DFT results

CSi2 (I-4m2) / GGA-PBEsol / elastic Debye temperature 702.8 K
SrZrP2O8 (P-3) / HSE / elastic Debye temperature 453.1 K
Ba2CdBi2 (Cmc21) / GGA-PBEsol / elastic Debye temperature 144.9 K
MgCuAl (Imma) / vdW-DF2 / elastic Debye temperature 396.2 K
LiYS2 (P-3m1) / SOGGA / elastic Debye temperature 367.6 K
SnGeSi4 (P3m1) / r²SCAN / elastic Debye temperature 434.3 K
Sn3CGe2 (I-4m2) / DFT-LDA / elastic Debye temperature 306.8 K
NbVMo2 (P4/mmm) / GGA-PBEsol / elastic Debye temperature 408.9 K
NiAuIn4 (P4/mmm) / GGA-PBEsol / elastic Debye temperature 223.0 K
AuGaSe2 (P42/m) / DFT-LDA / elastic Debye temperature 112.4 K
CaMgAg4Se8 (I-4) / GGA-PBEsol / elastic Debye temperature 162.9 K
ZrPdGeSi (Pmn21) / GGA-PBEsol / elastic Debye temperature 306.9 K